First-principles data

Q: What does DFT (r2SCAN) give for an In atom (neighbours O at 2.08, 2.12, 2.15, 2.15, 2.30 and 2.40 Å; nearest metal In at 3.16 Å; 4.42 Å from the defect) at an O vacancy (charge +1; the missing O was bonded to 2 Ga and 3 Zn; nearest metals Ga at 1.6 Å, Zn at 2.3 Å, Zn at 2.4 Å, Ga at 2.4 Å and Zn at 2.4 Å) in low-density a-InGaZnO₄ (ρ = 5.53 g/cm³) (remark: a learned potential made the glass; this form is never the stable one in HSE06)?
A: The integrated s spin density within the atom's PAW sphere is 0.003 electrons, the p-projected spin density integrated over the atomic PAW sphere is 0.002 electrons and the net spin of d character in the atom's projector augmented-wave sphere is 0.001 electrons.

Q: What does DFT (r2SCAN) give for an O atom (neighbours Ga at 1.87 Å (which has 5 O), Ga at 1.89 Å (5 O), Ga at 1.93 Å (3 O); 2.9 Å from the defect) at an O vacancy (charge +1; the missing O was bonded to 3 Ga; nearest metals Ga at 1.6 Å, Ga at 2.8 Å, Ga at 2.9 Å, Ga at 3.2 Å and Ga at 3.3 Å) in Ga₂O₃ in the amorphous state (remark: a learned potential made the glass; this form is never the stable one in HSE06)?
A: The integrated s spin density within the atom's PAW sphere is 0.004 electrons and the p-projected spin density integrated over the atomic PAW sphere is 0.051 electrons.

Q: What does HSE06 on r2SCAN geometries give for a Ga atom (neighbours O at 1.83, 1.84 and 1.92 Å; H at 1.55 Å; nearest metal Ga at 3.03 Å; 1.55 Å from the defect) at an O vacancy holding one H (charge 0; as H on metal; the missing O was bonded to 3 Ga; nearest metals Ga at 1.9 Å, Ga at 1.9 Å, Ga at 2.0 Å, Ga at 3.6 Å and Zn at 3.7 Å) in amorphous Ga-Zn mixed oxide with a molar Ga-to-Zn ratio of 5:1 (remark: a learned potential made the glass; this form is never the stable one in HSE06)?
A: The integrated s spin density within the atom's PAW sphere is 0.010 electrons, the p-projected spin density integrated over the atomic PAW sphere is 0.014 electrons and the net spin of d character in the atom's projector augmented-wave sphere is 0.007 electrons.

Q: What does DFT (r2SCAN) give for an O atom (neighbours Zn at 1.87 Å (which has 3 O), Zn at 1.88 Å (4 O), Zn at 1.98 Å (4 O); 2.46 Å from the defect) at interstitial H (charge 0; as a hydroxyl; nearest metals Ga at 2.4 Å, Zn at 2.5 Å, Ga at 2.6 Å, Zn at 2.7 Å and Zn at 2.8 Å) in amorphous Ga-Zn oxide (Ga:Zn = 1:2) (remark: a learned potential made the glass; this form is never the stable one in HSE06)?
A: The integrated s spin density within the atom's PAW sphere is 0.008 electrons and the p-projected spin density integrated over the atomic PAW sphere is 0.059 electrons.

Q: What does DFT (r2SCAN) give for an O atom (neighbours Zn at 1.96 Å (which has 4 O), Zn at 1.98 Å (4 O), Zn at 1.99 Å (4 O), In at 2.21 Å (4 O); 3.1 Å from the defect) at an O vacancy (charge +1; the missing O was bonded to 1 In and 3 Zn; nearest metals Zn at 2.0 Å, In at 2.0 Å, Zn at 2.3 Å, Zn at 2.4 Å and Zn at 3.6 Å) in amorphous In-Zn mixed oxide with a molar In-to-Zn ratio of 1:5 (remark: a learned potential made the glass; this form is never the stable one in HSE06)?
A: The integrated s spin density within the atom's PAW sphere is 0.004 electrons and the p-projected spin density integrated over the atomic PAW sphere is 0.045 electrons.

Task: estimate the DFT (r2SCAN) result for a Zn atom (neighbours O at 1.94, 1.98, 2.06 and 2.10 Å; nearest metal Zn at 2.60 Å; 4.74 Å from the defect) at an O vacancy (charge +1; the missing O was bonded to 1 Ga and 2 Zn; nearest metals Ga at 1.8 Å, Zn at 2.1 Å, Zn at 2.2 Å, Ga at 2.9 Å and Ga at 3.3 Å) in amorphous Ga-Zn oxide (Ga:Zn = 1:1) (remark: a learned potential made the glass; this form is never the stable one in HSE06).
Answer: integrated s spin density within the atom's PAW sphere 0.002 electrons, p-projected spin density integrated over the atomic PAW sphere 0.001 electrons and net spin of d character in the atom's projector augmented-wave sphere 0.001 electrons

Task: estimate the DFT (r2SCAN) result for an O atom (neighbours Ga at 1.86 Å (which has 4 O), Ga at 1.86 Å (4 O), Ga at 1.99 Å (4 O); 2.73 Å from the defect) at an O vacancy (charge +1; the missing O was bonded to 2 Ga and 1 Zn; nearest metals Zn at 1.6 Å, Ga at 1.7 Å, Ga at 3.1 Å, Ga at 3.3 Å and Ga at 3.3 Å) in amorphous Ga-Zn mixed oxide with a molar Ga-to-Zn ratio of 2:1 (remark: a learned potential made the glass; this form is never the stable one in HSE06).
Answer: integrated s spin density within the atom's PAW sphere 0.013 electrons and p-projected spin density integrated over the atomic PAW sphere 0.048 electrons

Task: estimate the DFT (r2SCAN) result for an O atom (neighbours Ga at 1.86 Å (which has 3 O), Ga at 1.88 Å (4 O), In at 2.23 Å (5 O); 3.09 Å from the defect) at an O vacancy (charge +1; the missing O was bonded to 1 In, 1 Ga and 1 Zn; nearest metals Ga at 1.7 Å, Zn at 2.0 Å, In at 2.5 Å, Ga at 3.1 Å and In at 3.4 Å) in amorphous indium gallium zinc oxide with an atomic ratio of In:Ga:Zn = 1:3:2 (remark: a learned potential made the glass; this form is never the stable one in HSE06).
Answer: integrated s spin density within the atom's PAW sphere 0.006 electrons and p-projected spin density integrated over the atomic PAW sphere 0.073 electrons

Task: estimate the LAK on r2SCAN geometries result for an In atom (neighbours O at 2.03, 2.08, 2.09, 2.20 and 2.30 Å; nearest metal Ga at 3.22 Å; 5.12 Å from the defect) at an O vacancy (charge +1; the missing O was bonded to 3 Ga; nearest metals Ga at 1.8 Å, Ga at 2.0 Å, Ga at 2.5 Å, In at 3.4 Å and Ga at 3.9 Å) in amorphous In-Ga mixed oxide with a molar In-to-Ga ratio of 1:1 (remark: a learned potential made the glass; it may ionize in a larger cell; this form is never the stable one in HSE06).
Answer: integrated s spin density within the atom's PAW sphere 0.008 electrons, p-projected spin density integrated over the atomic PAW sphere 0.003 electrons and net spin of d character in the atom's projector augmented-wave sphere 0.001 electrons

Q: What does HSE06 on r2SCAN geometries give for an O atom (neighbours Zn at 1.94 Å (which has 4 O), Zn at 1.94 Å (4 O), Zn at 1.99 Å (4 O), In at 2.35 Å (6 O); 2.37 Å from the defect) with the most spin in its sphere at interstitial H (charge 0; as H on metal; nearest metals Zn at 1.8 Å, Zn at 2.0 Å, In at 2.2 Å, Zn at 3.1 Å and Zn at 3.1 Å) in amorphous In-Zn oxide (In:Zn = 1:2) (remark: a learned potential made the glass; the structure isn't a minimum in HSE06; this form is never the stable one in HSE06)?
A: The integrated s spin density within the atom's PAW sphere is 0.005 electrons and the p-projected spin density integrated over the atomic PAW sphere is 0.199 electrons.

Q: What does DFT (r2SCAN) give for an In atom (neighbours O at 2.02, 2.07, 2.10 and 2.56 Å; nearest metal Zn at 2.97 Å; 1.99 Å from the defect) with the most spin in its sphere at an O vacancy (charge +1; the missing O was bonded to 3 In and 1 Zn; nearest metals Zn at 1.9 Å, In at 2.0 Å, In at 2.4 Å, In at 2.7 Å and Zn at 3.5 Å) in amorphous indium gallium zinc oxide with an atomic ratio of In:Ga:Zn = 2:1:1 (remark: a learned potential made the glass; this form is never the stable one in HSE06)?
A: The integrated s spin density within the atom's PAW sphere is 0.069 electrons, the p-projected spin density integrated over the atomic PAW sphere is 0.076 electrons and the net spin of d character in the atom's projector augmented-wave sphere is 0.007 electrons.

Task: estimate the DFT (r2SCAN) result for an O atom (neighbours In at 2.18 Å (which has 5 O), In at 2.20 Å (6 O), In at 2.28 Å (4 O), In at 2.30 Å (6 O); 5.05 Å from the defect) at an O vacancy (charge +1; the missing O was bonded to 2 In and 2 Zn; nearest metals In at 2.0 Å, Zn at 2.2 Å, Zn at 2.6 Å, In at 3.2 Å and In at 3.5 Å) in amorphous indium gallium zinc oxide with an atomic ratio of In:Ga:Zn = 4:2:3 (remark: a learned potential made the glass; it may ionize in a larger cell; this form is never the stable one in HSE06).
Answer: integrated s spin density within the atom's PAW sphere 0.009 electrons and p-projected spin density integrated over the atomic PAW sphere 0.037 electrons

Q: What does DFT (r2SCAN) give for an In atom (neighbours O at 2.03, 2.12, 2.12, 2.35, 2.38 and 2.54 Å; nearest metal Zn at 3.15 Å; 4.85 Å from the defect) at an O vacancy (charge +1; the missing O was bonded to 4 In; nearest metals In at 1.9 Å, In at 2.2 Å, In at 2.7 Å, In at 2.7 Å and Zn at 3.1 Å) in amorphous In-Zn mixed oxide with a molar In-to-Zn ratio of 1:1 (remark: a learned potential made the glass; it may ionize in a larger cell; this form is never the stable one in HSE06)?
A: The integrated s spin density within the atom's PAW sphere is 0.002 electrons, the p-projected spin density integrated over the atomic PAW sphere is 0.001 electrons and the net spin of d character in the atom's projector augmented-wave sphere is 0.000 electrons.

Q: What does LAK on r2SCAN geometries give for an In atom (neighbours O at 2.10, 2.10, 2.10 and 2.10 Å; nearest metal Ga at 3.26 Å; 3.96 Å from the defect) at an O vacancy holding one H (charge 0; as H on metal; the missing O was bonded to 3 In; nearest metals In at 2.1 Å, In at 2.1 Å, In at 3.1 Å, In at 3.7 Å and Ga at 3.7 Å) in amorphous indium gallium zinc oxide with an atomic ratio of In:Ga:Zn = 10:1:1 (remark: a learned potential made the glass; it may ionize in a larger cell; this form is never the stable one in HSE06)?
A: The integrated s spin density within the atom's PAW sphere is 0.005 electrons, the p-projected spin density integrated over the atomic PAW sphere is 0.000 electrons and the net spin of d character in the atom's projector augmented-wave sphere is 0.000 electrons.

Q: What does HSE06 on r2SCAN geometries give for an O atom (neighbours Ga at 1.82 Å (which has 4 O), Ga at 1.85 Å (4 O), In at 2.10 Å (4 O); 2.69 Å from the defect) at an O vacancy holding one H (charge 0; as H on metal; the missing O was bonded to 1 In and 2 Ga; nearest metals Ga at 1.8 Å, In at 2.1 Å, Ga at 2.7 Å, Ga at 3.5 Å and Ga at 3.6 Å) in amorphous In-Ga oxide (In:Ga = 1:5) (remark: a learned potential made the glass; it may ionize in a larger cell; this form is never the stable one in HSE06)?
A: The integrated s spin density within the atom's PAW sphere is 0.015 electrons and the p-projected spin density integrated over the atomic PAW sphere is 0.045 electrons.

Q: What does HSE06 on r2SCAN geometries give for an H atom (no metal; nearest O at 2.39 and 2.41 Å; H at 0.748 Å) at an O vacancy holding two H (charge +1; as H2; the missing O was bonded to 1 In, 2 Ga and 1 Zn; nearest metals Ga at 2.1 Å, Ga at 2.3 Å, In at 2.4 Å, Zn at 2.8 Å and Ga at 3.4 Å) in amorphous indium gallium zinc oxide with an atomic ratio of In:Ga:Zn = 2:3:1 (remark: a learned potential made the glass; this form is never the stable one in HSE06)?
A: The integrated s spin density within the atom's PAW sphere is 0.003 electrons.

Task: estimate the DFT (r2SCAN) result for an In atom (neighbours O at 2.04, 2.14, 2.22 and 2.23 Å; nearest metal Ga at 3.17 Å; 1.97 Å from the defect) with the most spin in its sphere at an O vacancy (charge +1; the missing O was bonded to 4 In; nearest metals In at 2.0 Å, In at 2.3 Å, In at 2.6 Å, In at 3.4 Å and In at 3.9 Å) in amorphous In-Ga mixed oxide with a molar In-to-Ga ratio of 3:1 (remark: a learned potential made the glass; it may ionize in a larger cell; this form is never the stable one in HSE06).
Answer: integrated s spin density within the atom's PAW sphere 0.067 electrons, p-projected spin density integrated over the atomic PAW sphere 0.059 electrons and net spin of d character in the atom's projector augmented-wave sphere 0.009 electrons

Task: estimate the DFT (r2SCAN) result for an O atom (neighbours Ga at 1.79 Å (which has 4 O), In at 2.10 Å (5 O), In at 2.10 Å (5 O); 2.12 Å from the defect) at an O vacancy (charge +1; the missing O was bonded to 2 In, 1 Ga and 1 Zn; nearest metals Zn at 1.9 Å, In at 2.2 Å, Ga at 2.4 Å, In at 2.6 Å and Zn at 3.1 Å) in amorphous indium gallium zinc oxide with an atomic ratio of In:Ga:Zn = 2:1:2 (remark: a learned potential made the glass; it may ionize in a larger cell; this form is never the stable one in HSE06).
Answer: integrated s spin density within the atom's PAW sphere 0.005 electrons and p-projected spin density integrated over the atomic PAW sphere 0.030 electrons

Q: What does LAK on r2SCAN geometries give for an O atom (neighbours Zn at 2.09 Å (which has 4 O), In at 2.14 Å (3 O), In at 2.18 Å (6 O), In at 2.26 Å (6 O); 3.02 Å from the defect) at an O vacancy (charge +1; the missing O was bonded to 3 In; nearest metals In at 2.0 Å, In at 2.1 Å, In at 2.9 Å, In at 3.2 Å and In at 3.7 Å) in amorphous In-Zn mixed oxide with a molar In-to-Zn ratio of 2:1 (remark: a learned potential made the glass; it may ionize in a larger cell; this form is never the stable one in HSE06)?
A: The integrated s spin density within the atom's PAW sphere is 0.006 electrons and the p-projected spin density integrated over the atomic PAW sphere is 0.041 electrons.

Q: What does LAK on r2SCAN geometries give for a Zn atom (neighbours O at 1.96, 1.99, 2.04 and 2.11 Å; nearest metal Ga at 2.96 Å; 4.58 Å from the defect) at an O vacancy (charge +1; the missing O was bonded to 1 In and 2 Ga; nearest metals Ga at 1.8 Å, Ga at 2.3 Å, In at 3.3 Å, In at 3.3 Å and Ga at 3.5 Å) in amorphous indium gallium zinc oxide with an atomic ratio of In:Ga:Zn = 1:2:1 (remark: a learned potential made the glass; this form is never the stable one in HSE06)?
A: The integrated s spin density within the atom's PAW sphere is 0.002 electrons, the p-projected spin density integrated over the atomic PAW sphere is 0.000 electrons and the net spin of d character in the atom's projector augmented-wave sphere is 0.001 electrons.

Task: estimate the HSE06 on r2SCAN geometries result for a Zn atom (neighbours O at 1.88 and 1.92 Å; nearest metal Zn at 2.70 Å; 1.5 Å from the defect) with the most spin in its sphere at an O vacancy (charge +1; the missing O was bonded to 1 Ga and 2 Zn; nearest metals Zn at 1.5 Å, Zn at 1.8 Å, Ga at 2.9 Å, Zn at 3.0 Å and Zn at 3.5 Å) in amorphous Ga-Zn mixed oxide with a molar Ga-to-Zn ratio of 1:5 (remark: a learned potential made the glass; it may ionize in a larger cell; this form is never the stable one in HSE06).
Answer: integrated s spin density within the atom's PAW sphere 0.114 electrons, p-projected spin density integrated over the atomic PAW sphere 0.063 electrons and net spin of d character in the atom's projector augmented-wave sphere 0.001 electrons

Task: estimate the DFT (r2SCAN) result for an In atom (neighbours O at 2.11, 2.13, 2.16 and 2.18 Å; H at 1.96 Å; nearest metal Ga at 3.40 Å; 1.96 Å from the defect) at an O vacancy holding one H (charge 0; as H on metal; the missing O was bonded to 3 In; nearest metals In at 2.0 Å, In at 2.1 Å, In at 2.1 Å, Ga at 3.5 Å and In at 3.8 Å) in amorphous indium gallium zinc oxide with an atomic ratio of In:Ga:Zn = 3:1:1 (remark: a learned potential made the glass; it may ionize in a larger cell; this form is never the stable one in HSE06).
Answer: integrated s spin density within the atom's PAW sphere 0.004 electrons, p-projected spin density integrated over the atomic PAW sphere 0.007 electrons and net spin of d character in the atom's projector augmented-wave sphere 0.006 electrons

Task: estimate the LAK on r2SCAN geometries result for an O atom (neighbours Zn at 1.88 Å (which has 3 O), Zn at 2.02 Å (4 O), In at 2.18 Å (5 O), Zn at 2.19 Å (4 O); 2.6 Å from the defect) at an O vacancy (charge +1; the missing O was bonded to 2 In and 2 Zn; nearest metals In at 2.0 Å, Zn at 2.0 Å, In at 2.5 Å, Zn at 2.6 Å and Zn at 3.5 Å) in amorphous In-Ga-Zn oxide (In:Ga:Zn = 1:1:2) (remark: a learned potential made the glass; this form is never the stable one in HSE06).
Answer: integrated s spin density within the atom's PAW sphere 0.003 electrons and p-projected spin density integrated over the atomic PAW sphere 0.042 electrons

Q: What does HSE06 on r2SCAN geometries give for a Zn atom (neighbours O at 1.98, 2.02 and 2.05 Å; H at 1.89 Å; nearest metal Zn at 2.82 Å; 1.89 Å from the defect) at an O vacancy holding two H (charge +1; as two H on metals; the missing O was bonded to 4 Zn; nearest metals Zn at 1.8 Å, Zn at 1.9 Å, Zn at 1.9 Å, Zn at 2.1 Å and Ga at 3.5 Å) in amorphous In-Ga-Zn oxide (In:Ga:Zn = 5:1:6) (remark: a learned potential made the glass; the structure isn't a minimum in HSE06; this form is never the stable one in HSE06)?
A: The integrated s spin density within the atom's PAW sphere is -0.002 electrons, the p-projected spin density integrated over the atomic PAW sphere is 0.010 electrons and the net spin of d character in the atom's projector augmented-wave sphere is 0.016 electrons.

Task: estimate the DFT (r2SCAN) result for an O atom (neighbours Ga at 1.90 Å (which has 4 O), Zn at 2.04 Å (3 O), In at 2.17 Å (6 O), In at 2.49 Å (6 O); 3.14 Å from the defect) at an O vacancy (charge +1; the missing O was bonded to 1 In, 1 Ga and 2 Zn; nearest metals Zn at 2.1 Å, Zn at 2.1 Å, In at 2.5 Å, Ga at 2.9 Å and Ga at 3.2 Å) in amorphous indium gallium zinc oxide with an atomic ratio of In:Ga:Zn = 3:1:2 (remark: a learned potential made the glass; it may ionize in a larger cell; this form is never the stable one in HSE06).
Answer: integrated s spin density within the atom's PAW sphere 0.007 electrons and p-projected spin density integrated over the atomic PAW sphere 0.029 electrons

Task: estimate the HSE06 on r2SCAN geometries result for a Zn atom (neighbours O at 1.87, 2.00, 2.12, 2.18 and 2.33 Å; nearest metal Zn at 2.88 Å; 2.84 Å from the defect) at interstitial H (charge 0; as H on metal; nearest metals Zn at 1.7 Å, Zn at 1.7 Å, Ga at 2.8 Å, Zn at 2.8 Å and Zn at 3.1 Å) in amorphous indium gallium zinc oxide with an atomic ratio of In:Ga:Zn = 1:3:6 (remark: a learned potential made the glass; the structure isn't a minimum in HSE06; this form is never the stable one in HSE06).
Answer: integrated s spin density within the atom's PAW sphere -0.001 electrons, p-projected spin density integrated over the atomic PAW sphere -0.001 electrons and net spin of d character in the atom's projector augmented-wave sphere 0.000 electrons

Q: What does DFT (r2SCAN) give for an O atom (neighbours Zn at 1.95 Å (which has 4 O), Zn at 1.99 Å (4 O), Zn at 2.00 Å (4 O), Zn at 2.02 Å (4 O); 2.69 Å from the defect) at interstitial H (charge 0; as H on metal; nearest metals Zn at 1.7 Å, Zn at 2.1 Å, Zn at 2.5 Å, Zn at 2.8 Å and Zn at 3.1 Å) in amorphous In-Zn mixed oxide with a molar In-to-Zn ratio of 1:3 (remark: a learned potential made the glass; the structure isn't a minimum in HSE06; this form is never the stable one in HSE06)?
A: The integrated s spin density within the atom's PAW sphere is 0.003 electrons and the p-projected spin density integrated over the atomic PAW sphere is 0.075 electrons.

Q: What does HSE06 on r2SCAN geometries give for an O atom (neighbours Ga at 1.87 Å (which has 4 O), Ga at 1.88 Å (3 O), Ga at 2.05 Å (5 O); 3.03 Å from the defect) at an O vacancy (charge +1; the missing O was bonded to 2 Ga; nearest metals Ga at 1.7 Å, Ga at 1.9 Å, Ga at 2.6 Å, In at 3.3 Å and In at 3.6 Å) in amorphous In-Ga mixed oxide with a molar In-to-Ga ratio of 1:2 (remark: a learned potential made the glass; this form is never the stable one in HSE06)?
A: The integrated s spin density within the atom's PAW sphere is 0.004 electrons and the p-projected spin density integrated over the atomic PAW sphere is 0.072 electrons.